Computed values

| Compound | Space group | System | Functional | Result |
|---|---|---|---|---|
| elemental bismuth | - | (0001)-oriented film, about 8 Å thick, with Sn for the outermost Bi | DFT (PBEsol) | average DOS within approximately ±0.2 eV of the Fermi level 0.788 states/eV per atom |
| Au2AgSn | P-6m2 | (11-20) surface, 4.2 Å film | DFT-LDA | average DOS within approximately ±0.2 eV of the Fermi level 0.437 states/eV per atom |
| rhombohedral PtTe | R-3m, #166 | - | DFT (PBE) | average DOS within approximately ±0.2 eV of the Fermi level 0.467 states/eV per atom; mean carrier speed at the Fermi energy 8.049 10⁵ m/s |
| tetragonal Ag2CoSn | P4/nmm, #129 | (100) facet, 4.1 Å film | DFT (PBE) | average DOS within approximately ±0.2 eV of the Fermi level 1.082 states/eV per atom |
| tetragonal WMoSi4 | P4/mmm, #123 | (110) facet, 6.8 Å film | DFT-LDA | average DOS within approximately ±0.2 eV of the Fermi level 0.618 states/eV per atom |
| TiW2 | Cmmm | (010) surface, 6.7 Å film | rev-vdW-DF2 | average DOS within approximately ±0.2 eV of the Fermi level 1.155 states/eV per atom |
| Ti3Pb | P63/mmc | (0001) surface, 7.1 Å film | DFT (PBEsol) | average DOS within approximately ±0.2 eV of the Fermi level 2.021 states/eV per atom |
| monoclinic TaMoGe2Si2 | C2/m, #12 | (100) facet, 8.1 Å film | DFT (PBEsol) | average DOS within approximately ±0.2 eV of the Fermi level 0.598 states/eV per atom |
| trigonal SrGa2H2 | P-3m1, #164 | - | DFT (PBE) | average DOS within approximately ±0.2 eV of the Fermi level 0.051 states/eV per atom |
| HfWO4 | Cmmm | - | DFT-LDA | average DOS within approximately ±0.2 eV of the Fermi level 0.738 states/eV per atom |
| orthorhombic TiMo | Cmmm, #65 | (010) facet, 9.3 Å film | DFT (PBEsol) | average DOS within approximately ±0.2 eV of the Fermi level 1.192 states/eV per atom |
| monoclinic Ti2SiGe | C2/m, #12 | (010) facet, 5.5 Å film | DFT (PBE) | average DOS within approximately ±0.2 eV of the Fermi level 1.020 states/eV per atom |
| HfTi2 | P-6m2 | (11-20) surface, 11.6 Å film | PBE+rVV10L | average DOS within approximately ±0.2 eV of the Fermi level 1.437 states/eV per atom |
| Zr2Au | I4/mmm | (100) surface, 8.3 Å film | rev-vdW-DF2 | average DOS within approximately ±0.2 eV of the Fermi level 1.013 states/eV per atom |
| orthorhombic PtNi3Al4 | Cmmm, #65 | (100) facet, 11.6 Å film | DFT (PBEsol) | average DOS within approximately ±0.2 eV of the Fermi level 0.450 states/eV per atom |
| Au | - | (111) film, about 12 Å thick, with Cu for the outermost Au | DFT (PBEsol) | average DOS within approximately ±0.2 eV of the Fermi level 0.328 states/eV per atom |